| crystal | symmetry | system | method | surface energy [J/m²] |
|---|---|---|---|---|
| cubic In2V2O7 | Fd-3m, #227 | (110)-oriented surface | r2SCAN | 1.0 |
| hexagonal SrNi2Pt3 | P6/mmm, #191 | (21-30)-oriented surface | r2SCAN | 1.7 |